Computed values

splitting of chemisorbed Mo(OH) into a molybdenum adatom and adsorbed OH on Mo(110) / rev-vdW-DF2 / length of the breaking Mo-O bond in the transition state 2.42 Å / magnitude of the imaginary vibrational wavenumber at the saddle point, slab kept rigid 152 cm-1 / net adsorbate charge at the transition state from Bader analysis -0.49 e / ZPE(TS) − ZPE(reactant state) -0.01 eV
splitting of chemisorbed MoOI₂ into adsorbed MoI₂ and an oxygen adatom on Si-terminated MoSi₂(112) with the tetragonal structure / rev-vdW-DF2 / length of the breaking Mo-O bond in the transition state 2.25 Å / magnitude of the imaginary vibrational wavenumber at the saddle point, slab kept rigid 69 cm-1 / net adsorbate charge at the transition state from Bader analysis -1.67 e / ZPE(TS) − ZPE(reactant state) -0.02 eV
the reaction MoO2Cl* → MoOCl* + O* on Si-terminated Mo5Si3(110) / rev-vdW-DF2 (remark: the saddle has no imaginary mode on a rigid slab) / length of the breaking Mo-O bond in the transition state 2.73 Å / net adsorbate charge at the transition state from Bader analysis -1.60 e / ZPE(TS) − ZPE(reactant state) -0.04 eV
Mo(OH)Cl* → MoCl* + OH* on the Mo/N-terminated β-Mo₂N(001) surface / rev-vdW-DF2 / length of the breaking Mo-O bond in the transition state 3.12 Å / magnitude of the imaginary vibrational wavenumber at the saddle point, slab kept rigid 117 cm-1 / net adsorbate charge at the transition state from Bader analysis -0.65 e / ZPE(TS) − ZPE(reactant state) -0.05 eV